We ran MACE-MPA-0+D3(BJ) (machine-learned potential) on InGaSbAs (space group Cm) and found that its energy of formation is -0.13 eV/atom.
We ran MACE-MPA-0 (machine-learned potential) on Cd₂SSe (space group P4̄m2) and found that its shear modulus (Hill average) is 13.40 GPa, its Young's modulus (Hill average) is 36.52 GPa, its elastic constant C11 is 67.77 GPa, its elastic constant C12 is 25.60 GPa, its elastic constant C13 is 40.03 GPa and its elastic constant C33 is 52.86 GPa.